Br1 Ge2 P1, neutral Br monovacancy (VBr) in a sheet, +2% in-plane biaxial strain, 32-atom supercell by DFT-PBEsol -> thickness t measured between outermost atomic centres 8.345 angstrom, mean outward displacement of first-shell atoms from the defect site -0.294 angstrom, maximum displacement of a host atom from its unrelaxed position 0.464 angstrom
AuBr, Te substituting for Br in a sheet, 5.56% Te by DFT-PBEsol -> thickness t measured between outermost atomic centres 4.443 angstrom, average distance from the dopant site to its 2 nearest neighbors 2.544 angstrom, relative variation of the area per atom 0.489 %
As1 Fe2 I1 [No. 99], 2D form, 4 monolayers by PBE+D3(BJ) (remark: doubtful) -> thickness t measured between outermost atomic centres 21.91 angstrom, mean interlayer d-spacing 6.081 angstrom
ordered GaTe₀.₅Se₀.₅, neutral Ga monovacancy (VGa) (next to 1 Ga and 3 Se) in a sheet, 64-atom host supercell by DFT-PBE -> thickness t measured between outermost atomic centres 5.004 angstrom, mean outward displacement of first-shell atoms from the defect site -0.598 angstrom, maximum displacement of a host atom from its unrelaxed position 1.554 angstrom
As1 Ge1 Se1, neutral As monovacancy (VAs) in a sheet, 24-atom host supercell by DFT-PBEsol -> thickness t measured between outermost atomic centres 3.715 angstrom, mean outward displacement of first-shell atoms from the defect site -0.037 angstrom, maximum displacement of a host atom from its unrelaxed position 0.829 angstrom
ordered Zr₀.₅Ti₀.₅Se₂, Al incorporated on the Ti sublattice (AlTi) in a sheet, biaxial strain ε_∥ = +0.5%, Al doping level 25% by DFT-PBEsol -> thickness t measured between outermost atomic centres 3.247 angstrom, average distance from the dopant site to its 6 nearest neighbors 2.585 angstrom, relative variation of the area per atom 0.000 %
platinum diselenide, neutral Pt monovacancy (VPt) in a sheet, 36-atom host supercell by DFT-PBEsol -> thickness t measured between outermost atomic centres 3.612 angstrom, mean outward displacement of first-shell atoms from the defect site -0.107 angstrom, maximum displacement of a host atom from its unrelaxed position 0.626 angstrom
tungsten molybdenum sulfide (WMo₂S₆), neutral S monovacancy (VS) in a sheet, 36-atom host supercell by DFT-PBEsol -> thickness t measured between outermost atomic centres 3.213 angstrom, mean outward displacement of first-shell atoms from the defect site -0.012 angstrom, maximum displacement of a host atom from its unrelaxed position 0.087 angstrom
Pt1 S1 Se5 Sn2, In incorporated on the Sn sublattice (InSn) (next to 1 S and 5 Se) in a sheet, doped with 25% indium by DFT-PBEsol -> thickness t measured between outermost atomic centres 3.296 angstrom, average distance from the dopant site to its 6 nearest neighbors 2.710 angstrom, relative variation of the area per atom -0.896 %
hafnium tantalum selenide (HfTaSe₄), Cl incorporated on the Se sublattice (ClSe) (next to 1 Hf and 2 Ta) in a sheet, biaxial strain ε_∥ = -3%, Cl doping level 4.17% by DFT-PBE -> thickness t measured between outermost atomic centres 3.524 angstrom, average distance from the dopant site to its 3 nearest neighbors 2.678 angstrom, relative variation of the area per atom 0.000 %
Bi1 Sb3 Se2 Te4, neutral Sb monovacancy (VSb) (next to 3 Se and 3 Te) in a sheet, 20-atom host supercell by DFT-PBE -> thickness t measured between outermost atomic centres 7.479 angstrom, mean outward displacement of first-shell atoms from the defect site 0.097 angstrom, maximum displacement of a host atom from its unrelaxed position 0.304 angstrom
beta-H₂CoO₂, 2D form, 3 monolayers by rev-vdW-DF2 -> thickness t measured between outermost atomic centres 13.34 angstrom, mean interlayer d-spacing 4.623 angstrom
Hf2 S5 Se1 Zr1, neutral Se antisite on the S site (SeS) (site 2 of 3) in a sheet, 36-atom host supercell by DFT-PBEsol -> thickness t measured between outermost atomic centres 3.078 angstrom, mean outward displacement of first-shell atoms from the defect site 0.014 angstrom, maximum displacement of a host atom from its unrelaxed position 0.024 angstrom
ordered Hf₀.₅Ti₀.₅Se₂, Cl incorporated on the Se sublattice (ClSe) (next to 2 Hf and 1 Ti) in a sheet, doped with 4.17% chlorine by DFT-PBE -> thickness t measured between outermost atomic centres 3.251 angstrom, average distance from the dopant site to its 3 nearest neighbors 2.679 angstrom, relative variation of the area per atom 0.105 %
Sb4AsTe4Br, Mg substituting for Sb (site 4 of 4) in a sheet, 12.5% Mg by DFT-PBEsol -> thickness t measured between outermost atomic centres 7.410 angstrom, average distance from the dopant site to its 6 nearest neighbors 2.995 angstrom, relative variation of the area per atom -0.386 %
Hf1 S3 Se1 Zr1, P incorporated on the S sublattice (PS) (site 1 of 3) in a sheet, doped with 8.33% phosphorus by DFT (LDA) -> thickness t measured between outermost atomic centres 3.144 angstrom, average distance from the dopant site to its 3 nearest neighbors 2.515 angstrom, relative variation of the area per atom -1.146 %
Hf1 S1 Se1, Bi incorporated on the Hf sublattice (BiHf) in a sheet, doped with 8.33% bismuth by DFT-PBE -> thickness t measured between outermost atomic centres 3.129 angstrom, average distance from the dopant site to its 6 nearest neighbors 2.845 angstrom, relative variation of the area per atom 1.238 %
Ge1 O3 Ti1 [No. 148], 2D form, 2 monolayers by r²SCAN+rVV10 -> thickness t measured between outermost atomic centres 10.56 angstrom
Hf1 S2 Se2 Sn1, neutral Sn antisite on the S site (SnS) in a sheet, 36-atom host supercell by DFT-PBEsol -> thickness t measured between outermost atomic centres 4.260 angstrom, mean outward displacement of first-shell atoms from the defect site -0.016 angstrom, maximum displacement of a host atom from its unrelaxed position 0.923 angstrom
yttrium monochloride, S incorporated on the Cl sublattice (SCl) in a sheet, doped with 12.5% sulfur by DFT-r2SCAN -> thickness t measured between outermost atomic centres 6.230 angstrom, average distance from the dopant site to its 3 nearest neighbors 2.614 angstrom, relative variation of the area per atom 4.540 %
GST124, neutral Sb monovacancy (VSb) (site 2 of 2) in a sheet, 28-atom host supercell by DFT-PBE -> thickness t measured between outermost atomic centres 11.10 angstrom, mean outward displacement of first-shell atoms from the defect site -0.059 angstrom, maximum displacement of a host atom from its unrelaxed position 0.236 angstrom
Sb3GaSe4Te2, neutral Sb vacancy (site 2 of 3) in a sheet, 20-atom cell by DFT-r2SCAN -> thickness t measured between outermost atomic centres 6.999 angstrom, mean outward displacement of first-shell atoms from the defect site -0.214 angstrom, maximum displacement of a host atom from its unrelaxed position 0.803 angstrom
C3 Ge2 Pb1, In incorporated on the Ge sublattice (InGe) (4-fold site) in a sheet, biaxial strain ε_∥ = +1.2%, In doping level 12.5% by DFT-PBEsol -> thickness t measured between outermost atomic centres 7.835 angstrom, average distance from the dopant site to its 4 nearest neighbors 2.099 angstrom, relative variation of the area per atom 0.000 %
vanadium diselenide, As incorporated on the Se sublattice (As_Se) in a sheet, doped with 7.14% arsenic by DFT-PBE -> thickness t measured between outermost atomic centres 3.224 angstrom, average distance from the dopant site to its 3 nearest neighbors 2.518 angstrom, relative variation of the area per atom -0.501 %
magnesium metatitanate, neutral O monovacancy (VO) in a sheet, 30-atom host supercell by DFT-r2SCAN -> thickness t measured between outermost atomic centres 3.884 angstrom, mean outward displacement of first-shell atoms from the defect site 0.746 angstrom, maximum displacement of a host atom from its unrelaxed position 1.590 angstrom
chromium(III) oxychloride, Se incorporated on the Cl sublattice (SeCl) in a sheet, doped with 12.5% selenium by DFT (LDA) -> thickness t measured between outermost atomic centres 5.105 angstrom, average distance from the dopant site to its 2 nearest neighbors 2.298 angstrom, relative variation of the area per atom -0.139 %
GeBiSbTe4, neutral Te vacancy (next to 3 Bi and 3 Ge) in a sheet, 28-atom cell by DFT-PBE -> thickness t measured between outermost atomic centres 10.96 angstrom, mean outward displacement of first-shell atoms from the defect site -0.072 angstrom, maximum displacement of a host atom from its unrelaxed position 0.322 angstrom
Hf6Ta2TeSSe14, neutral Hf vacancy (site 3 of 4) in a sheet, 24-atom cell by DFT-PBE -> thickness t measured between outermost atomic centres 3.386 angstrom, mean outward displacement of first-shell atoms from the defect site -0.043 angstrom, maximum displacement of a host atom from its unrelaxed position 0.366 angstrom
Hf1 Se1 Te1, neutral Se monovacancy (VSe) in a sheet, +2% in-plane biaxial strain, 36-atom supercell by DFT-PBEsol -> thickness t measured between outermost atomic centres 3.514 angstrom, mean outward displacement of first-shell atoms from the defect site 0.466 angstrom, maximum displacement of a host atom from its unrelaxed position 0.467 angstrom
tin titanium selenide (SnTiSe₄), In incorporated on the Sn sublattice (InSn) in a sheet, doped with 16.7% indium by DFT-PBEsol -> thickness t measured between outermost atomic centres 3.396 angstrom, average distance from the dopant site to its 6 nearest neighbors 2.735 angstrom, relative variation of the area per atom -0.375 %
tungsten molybdenum sulfide (W₂MoS₆), Bi incorporated on the W sublattice (BiW) (site 1 of 2) in a sheet, doped with 16.7% bismuth by DFT-r2SCAN -> thickness t measured between outermost atomic centres 3.183 angstrom, average distance from the dopant site to its 6 nearest neighbors 2.683 angstrom, relative variation of the area per atom 6.494 %
TiSSe, neutral S vacancy in a sheet, 36-atom cell by DFT-PBE -> thickness t measured between outermost atomic centres 3.181 angstrom, mean outward displacement of first-shell atoms from the defect site 0.430 angstrom, maximum displacement of a host atom from its unrelaxed position 0.430 angstrom